Within r2SCAN+rVV10//rev-vdW-DF2, the elementary step Zr(C₂H₅)Cl₃* → Zr(C₂H₄)Cl₃* + H* on D0₂₃-type ZrAl₃(110) with Al termination (remark: this method puts whole depositions too far uphill) is found to have a ΔE of reaction with adsorbates at infinite separation of -0.03 eV.

Within binary-encounter-Bethe (BEB) theory on G0W0 levels//ωB97X-D3(BJ), gaseous Si(NMe2) (name: (dimethylamido)silicon) (remark: not checked against measurements) is found to have a total ionisation cross section σ_ion for 8 eV electrons of 0.371 Å², a total ionisation cross section σ_ion for 10 eV electrons of 0.937 Å², a total ionisation cross section σ_ion for 12 eV electrons of 1.85 Å², a total ionisation cross section σ_ion for 15 eV electrons of 3.25 Å², a total ionisation cross section σ_ion for 20 eV electrons of 5.96 Å² and a total ionisation cross section σ_ion for 30 eV electrons of 9.60 Å².

An O atom (neighbours Ga at 1.83 Å (which has 4 O), Ga at 1.86 Å (3 O), Ga at 2.07 Å (5 O); 3.28 Å from the defect) at an O vacancy holding one H (charge 0; as H on metal; the missing O was bonded to 2 In and 1 Ga; nearest metals Ga at 2.0 Å, In at 2.0 Å, In at 2.1 Å, In at 3.7 Å and Ga at 3.7 Å) in indium gallium oxide (amorphous, 1 In per 1 Ga) was studied in LAK on r2SCAN geometries (remark: a learned potential made the glass; it may ionize in a larger cell; this form is never the stable one in HSE06), where its local s spin magnetization inside the PAW sphere equals 0.011 electrons and its atomic p spin population (PAW sphere) equals 0.058 electrons.

tetragonal (P42/nmc) ZrO2 with Si on 6.25% of the cation sites and Ti on 6.25% of the cation sites (stress-free, one quasi-random Zr28Si2Ti2O64 cell) was studied in HSE06 on r2SCAN+rVV10 geometries (remark: not checked against measurements), where its calculated band gap (counting any defect levels) equals 4.6 eV.

Within CCSD(T)//ωB97X-D3(BJ), the gas-phase dissociative ionization e⁻ + S(OH)(OtBu) → S(OtBu)⁺ (as loosely held pieces) + OH + 2 e⁻ (remark: not checked against measurements) is found to have a thermodynamic threshold (T = 0 K) of 11.10 eV.

Within r2SCAN+rVV10, Sc-substituted Pbca Hf₀.₂₅Zr₀.₇₅O₂ (antipolar orthorhombic), Sc/(all cations) = 6.25%, compensating O vacancy site fraction = 1.56% (stress-free, one quasi-random Zr23Hf7Sc2O63 cell) is found to have an effective number of nearest neighbors of O of 3.4 and an average bond length of O of 2.140 Å.

Within harmonic transition-state theory on r2SCAN+rVV10//rev-vdW-DF2, H loss from SiH₃Cl* to give SiH₂Cl* and H* on the Si-terminated (101̄2) facet of TaSi₂ already carrying 7.9 Br adatoms per nm² (1.53 nm² cell) (remark: the same calculation in rev-vdW-DF2 missed its lab check on clean surfaces' barriers; the layer has a lower arrangement that the search missed; the surface itself rearranges; may include a further rebuilding of the surface) is found to have a log10 of the probability of reaction per impinging gas molecule at 300 °C, provided the layer does not block it of -11.6.

the product complex of the gas-phase protolysis Rh(MeCp)(chd) + N2H4 → Rh(NH2NH)(chd) + MeCpH (singlet; MeCpH: 1-methylcyclopentadiene, chd: 1,3-cyclohexadiene) was studied in ωB97M-V//ωB97X-D3(BJ) (remark: not checked against measurements), where its 298 K enthalpy referenced to the isolated reactants equals 98.6 kJ mol⁻¹.

A surface Ti atom (bonded to 5 O, and to Cl of the adsorbate; 0.8 Å below the adsorbate-free surface's top heavy atom) beside intact adsorbed Cl2 on bare anatase TiO2(101) (coverage 0.86 per nm²) was studied in HSE06 ΔSCF on r2SCAN+rVV10 geometries (remark: its lab check passed, but had no case like this; less sure for a transition metal in a compound), where its Ti 2p3/2 BE shift from the substrate signal equals -0.16 eV.

Within HSE06 on r2SCAN geometries, an In atom (bonded to 6 O; 2.59 Å from the defect) at interstitial H (charge +1; as a hydroxyl; nearest metals In at 2.6 Å, In at 2.6 Å, In at 2.9 Å, In at 3.4 Å and In at 3.5 Å) in indium zinc oxide (amorphous, 2 In per 1 Zn) (remark: such values missed their lab check, which had only other elements; a learned potential made the glass) is found to have a ¹¹⁵In quadrupolar coupling constant C_Q of -229 MHz.

Within r2SCAN+rVV10, a surface Ge atom (bonded to H and 3 Ge; 0.4 Å below the adsorbate-free surface's top heavy atom) beside the adsorbed product of the step MeOH → OMe* + H* (MeOH dissociates at a bond to H) on clean Ge(100)-p(2×2) surface with asymmetric dimers (coverage 0.78 per nm²) (remark: the product may have lower forms) is found to have an internuclear distance of the germanium-hydrogen bond of 1.54 Å, a smallest bonded Ge–Ge distance of 2.46 Å and a d_max(Ge–Ge) of 2.49 Å.

the reactant complex of the gas-phase oxidative addition Cu(acac) + CH3OH → CuH(CH3O)(acac) (singlet; acac: acetylacetonate) was studied in ωB97M-V//ωB97X-D3(BJ) (remark: not checked against measurements), where its 298 K enthalpy referenced to the isolated reactants equals -70.9 kJ mol⁻¹.

cleavage of SiHCl₃* into SiHCl₂* + Cl* on a tetragonal MoSi₂(112) slab terminated by Si and pre-covered by 2.4 (CH₃)₃CN per nm² (1.65 nm² cell) was studied in r2SCAN+rVV10//rev-vdW-DF2 (remark: the same calculation in rev-vdW-DF2 missed its lab check on clean surfaces' barriers; the barrier may be too low, as DFT didn't follow the whole path), where its forward activation barrier from the adsorbed reactant equals 1.55 eV and its TS energy vs. gas-phase reactant equals 1.19 eV.

An O atom (bonded to 1 Si at 1.67 Å and 2 Al at 1.76 to 1.79 Å; 3.1 Å from the defect's centre; 2.3 Å into the amorphous Al2SiO5 from the interface at the Ga face (0001) of GaN) at a Ga dangling bond (backed by three N) with added Cl (charge 0; 0.1 Å into the GaN from the interface at the Ga face (0001) of GaN) in a stack of Al₂SiO₅-on-GaN heterostructure with (0001) substrate orientation was studied in PBEsol ΔSCF on HSE06 geometries (remark: atoms' shifts narrowly missed their lab check; one small model of the interface; includes a wider rearrangement of the stack), where its ΔEB(O 1s) relative to the same atom in the defect-free system equals 0.61 eV, its O 1s binding-energy shift excluding final-state screening, vs. the same atom with no defect equals 0.45 eV and its final-state relaxation contribution to the O 1s BE shift vs. the same atom with no defect equals 0.16 eV.

Within PBEsol on r2SCAN geometries, vacancy-mediated migration of Y in Al₃Ru₂ [I4/mmm] (on Ru's site, paired with a vacancy of Ru) (remark: not checked against measurements; an upper bound; activation energies built on it missed their lab check) is found to have an in-plane migration barrier, (001) plane of 3.46 eV, an upper bound on the 3D migration barrier of 7.09 eV and a maximum saddle-point energy of the dopant-moving jumps, with the lowest dopant–vacancy pair as zero of 3.46 eV.

Within DFT (r2SCAN), an In atom (bonded to 6 O; 3.89 Å from the defect) at an O vacancy (charge +2; the missing O was bonded to 3 In and 1 Ga; nearest metals Ga at 2.3 Å, In at 2.6 Å, In at 2.6 Å, In at 2.6 Å and Zn at 2.7 Å) in amorphous InGaZnO_x (In/Ga/Zn molar ratio 4/1/1) (remark: not checked against measurements; a learned potential made the glass; without the cell's charged background, about 0.2 eV higher per unit of positive charge; with the core hole its sign may differ) is found to have a ΔEB(In 1s, initial state) with respect to the pristine-film In average of -0.11 eV and an initial-state chemical shift of the In 1s XPS binding energy from the same atom's defect-free value of -0.10 eV.